{"formula": "Yb2Ni12P7", "sg": "P-6", "xc": "r²SCAN", "K_0 [GPa]": 179}
{"formula": "Ba₂Cu₃MgF₁₄", "sg": "P1̄", "xc": "r²SCAN", "K_0 [GPa]": 69}
{"formula": "Zr6SnC", "sg": "R-3", "xc": "r²SCAN", "K_0 [GPa]": 108}
{"formula": "calcium molybdate", "sg": "I4₁/amd", "xc": "r²SCAN", "K_0 [GPa]": 80, "experiment": "CaMoO4 (tetragonal, I41/a): bulk modulus 80.17 GPa (single crystal, 298 K, Hill average of single-crystal constants, adiabatic, ultrasonic pulse)"}
{"formula": "MnTi₄(PO₄)₆", "sg": "R3̄", "xc": "r2SCAN+U", "K_0 [GPa]": 116}
{"formula": "Zr₃Al₂", "sg": "P4₂/mnm", "xc": "r²SCAN", "K_0 [GPa]": 111}
{"formula": "Pb3O4", "sg": "Pbam", "xc": "r²SCAN", "K_0 [GPa]": 44}
{"formula": "LaMgZn₂Al", "sg": "I4̄m2", "xc": "r²SCAN", "K_0 [GPa]": 66}
{"formula": "Ni₃PtAl₄", "sg": "P4/mmm", "xc": "r²SCAN", "K_0 [GPa]": 183}
{"formula": "Ca₂YSe₃", "sg": "P3̄m1", "xc": "r2SCAN+rVV10", "K_0 [GPa]": 64}
{"formula": "Y₂Au₅Zn₅", "sg": "Pmmm", "xc": "r²SCAN", "K_0 [GPa]": 116}
{"formula": "Pd₂InSb", "sg": "P6̄m2", "xc": "r²SCAN", "K_0 [GPa]": 115}
{"formula": "Sc₃Au₂In₃", "sg": "P6̄2m", "xc": "r²SCAN", "K_0 [GPa]": 90}
{"formula": "Mg₂ZrZn", "sg": "P4mm", "xc": "r²SCAN", "K_0 [GPa]": 61}
{"formula": "La₆Al₂GeS₁₄", "sg": "P3", "xc": "r²SCAN", "K_0 [GPa]": 61}
{"formula": "U₄FeGa₁₂", "sg": "Im3̄m", "xc": "r²SCAN", "K_0 [GPa]": 95}
{"formula": "strontium selenite", "sg": "Pnma", "xc": "r²SCAN", "K_0 [GPa]": 56}
{"formula": "titanium diberyllide", "sg": "Fd3̄m", "xc": "r²SCAN", "K_0 [GPa]": 128}
{"formula": "Sc₆Al₂C", "sg": "Fm3̄m", "xc": "r²SCAN", "K_0 [GPa]": 78}
{"formula": "Pd₅Sn", "sg": "Cmmm", "xc": "r²SCAN", "K_0 [GPa]": 172}
{"formula": "Y4Ga2S", "sg": "C2/m", "xc": "r²SCAN", "K_0 [GPa]": 68}
{"formula": "C₂H₄O₂N₂", "sg": "P2₁/c", "xc": "r2SCAN+rVV10", "K_0 [GPa]": 24}
{"formula": "Ti₄InSiC₂", "sg": "P6̄m2", "xc": "r²SCAN", "K_0 [GPa]": 153}
{"formula": "LaPdPtGa", "sg": "P-6m2", "xc": "r²SCAN", "K_0 [GPa]": 103}
{"formula": "V2O5", "sg": "C2/m", "xc": "r2SCAN+rVV10", "K_0 [GPa]": 78, "experiment": "V2O5 (Pmmn): bulk modulus 50 GPa"}
{"formula": "Rh₂Se₃", "sg": "Pbcn", "xc": "r²SCAN", "K_0 [GPa]": 134}
{"formula": "La₅AlSi₂O₁₃", "sg": "Pm", "xc": "r²SCAN", "K_0 [GPa]": 129}
{"formula": "MgMnAu₂O₆", "sg": "C2/c", "xc": "r2SCAN+U", "K_0 [GPa]": 98}
{"formula": "Ta₂TeSe₈", "sg": "I422", "xc": "r2SCAN+rVV10", "K_0 [GPa]": 30}
{"formula": "lanthanum lutetium oxide", "sg": "Pnma", "xc": "r²SCAN", "K_0 [GPa]": 155}
{"formula": "SrCuZn(PO₄)₂", "sg": "P1̄", "xc": "r²SCAN", "K_0 [GPa]": 94}
{"formula": "Ba₂Ag(BO₃)₂", "sg": "C2/m", "xc": "r²SCAN", "K_0 [GPa]": 68}